First-principles data

formula; symmetry; method; remark; result
Zn2MnWN4; I-42m; r2SCAN meta-GGA; -; "Neel temperature 27 K; mean field temperature 101 K; Curie Weiss temperature -273 K"
BaIr4Se8 (barium iridium selenide); C2/m, #12; r2SCAN meta-GGA; -; "hole mass (at 2° from c) 0.59 m_e; hole mass (along b) 2.8 m_e; hole mass (at 2° from the normal to the bc plane) 3.1 m_e"
Au2HfIn; P4/mmm; r2SCAN meta-GGA; -; "plasma frequency 5.63 eV; rms Fermi velocity 7.55 ×10⁵ m/s; resistivity times mean free path 12.3 ×10⁻¹⁶ Ω m²; lowest plasma frequency 4.79 eV; highest plasma frequency 6.00 eV; resistivity times mean free path along best axis 10.6 ×10⁻¹⁶ Ω m²"
RbLiNpS3; Cmcm; HSE06 hybrid DFT; -; computed band gap 2.7 eV
La-Cu-Au compound LaCu6Au6; Immm, #71; r2SCAN meta-GGA; -; resistivity times mean free path along worst axis 20.3 ×10⁻¹⁶ Ω m²
Zr2NiSi2 (zirconium nickel silicide); C2/m, #12; r2SCAN meta-GGA; -; "permittivity at 633 nm (ε1) 3.4; permittivity at 633 nm (ε2) 21"
K2CdZr(C2O4)4·8H2O; I-4, #82; r2SCAN+rVV10; -; mean electron mass 13.00 m_e
Dy2GeI2; P-3m1, #164; r2SCAN+rVV10 shifted to the HSE06 gap; -; "refractive index at 589 nm (across c) 2.49; refractive index at 589 nm (along c) 3.26"
CaZn2Si2 (calcium zinc silicide); I4/mmm, #139; r2SCAN meta-GGA; -; volume 18 Å³/atom
Ba-Rh-Cu-Au compound Ba8RhCuAu2; P2/m, #10; r2SCAN meta-GGA; -; "plasma frequency 1.96 eV; rms Fermi velocity 3.39 ×10⁵ m/s; resistivity times mean free path 44.9 ×10⁻¹⁶ Ω m²; lowest plasma frequency 1.91 eV; highest plasma frequency 2.01 eV; resistivity times mean free path along best axis 42.8 ×10⁻¹⁶ Ω m²"
YZrP2; P4/mmm; r2SCAN meta-GGA; -; "interband ε2 (3 eV) 10; interband ε2 (5 eV) 8.3"
LiAgPtCl6 (lithium silver platinum chloride); P-31c, #163; r2SCAN meta-GGA; -; "electrons per atom (filled shells, Ag 4d) 9.9; band centre from the valence band top (filled shells, Ag 4d) -1.87 eV; electrons per atom (filled shells, Pt 5d) 8.0; band centre from the valence band top (filled shells, Pt 5d) -3.81 eV; electrons per atom (filled shells, Cl 3p) 5.4; band centre from the valence band top (filled shells, Cl 3p) -2.51 eV"
CaPdPt2B (calcium palladium platinum boride); P4/mmm, #123; r2SCAN meta-GGA; elastically unstable; density 11.6 g/cm³
Li2PbNpS4 (lithium lead neptunium sulfide); P2/m, #10; r2SCAN shifted to the HSE06 gap; -; "computed onset above band gap 0.34 eV; onset of direct absorption at 10 per μm 3.10 eV; direct absorption at 589 nm 2.7 per μm; efficiency of an ideal solar cell 0.5 μm thick by direct absorption 20.5 %"
LaMgFe2O6 (lanthanum magnesium iron oxide); P1, #1; r2SCAN+U; -; net moment 0.4 μB/atom
HfZrTi2As2 (hafnium zirconium titanium arsenide); I4mm, #107; r2SCAN meta-GGA; -; "shear modulus 77.6 GPa; Young's modulus 198 GPa; Poisson ratio 0.28; density 8.16 g/cm³; hydrostatic bulk modulus 148 GPa; universal anisotropy index 0.62"
PbSnWO6 (lead tin tungsten oxide); P-31c, #163; HSE06 hybrid DFT; -; "computed least direct gap 2.48 eV; computed band gap with spin-orbit coupling 2.44 eV; computed least direct gap with spin-orbit coupling 2.44 eV"
La2Ir4BiSb3 (lanthanum iridium bismuth antimonide); P-4m2, #115; r2SCAN meta-GGA; -; "field gradient Vzz (La) 4.25 ×10²¹ V/m²; field gradient's asymmetry (La) 0.16; quadrupole coupling size (La) 21.2 MHz; highest NQR line (La) 4.52 MHz; field gradient Vzz (Bi) -28.6 ×10²¹ V/m²; field gradient's asymmetry (Bi) 0.00"
Rb-K-Sr-Bi compound RbKSr2Bi2; P4mm, #99; r2SCAN+rVV10; -; energy of formation -0.8 eV/atom
Mg-Cu-Zn compound MgCu4Zn8; I4/m, #87; r2SCAN meta-GGA; -; "unscreened plasma energy of free electrons 7.96 eV; lowest plasmon 12.88 eV; plasmonic quality −ε1/ε2 at 633 nm 0.28; sunlight absorbed by an opaque piece 26 %; daylight through a 10 nm film 14 %; width of hyperbolic range 0.00 eV"
Cs4UGe8O20; P21/c, #14; r2SCAN+U; -; "electron mass (along b) 0.50 m_e; electron mass (at 11° from the normal to the bc plane) 0.51 m_e; electron mass (at 11° from c) 0.52 m_e"
NbMnNiIr; Pmmm; r2SCAN meta-GGA; -; "resistivity times mean free path along worst axis 13.8 ×10⁻¹⁶ Ω m²; spin polarisation of current -55 %"
YMgZr2; P4mm; r2SCAN meta-GGA; -; "electrons per atom (filled shells, Y 4d) 2.4; band centre from the Fermi level (filled shells, Y 4d) -1.14 eV; electrons per atom (filled shells, Zr 4d) 3.1; band centre from the Fermi level (filled shells, Zr 4d) -1.39 eV"
C12H8Cu3N14O6; P-1; HSE06 hybrid DFT; -; sizes of the largest moments within atomic spheres (Cu) 0.70 μB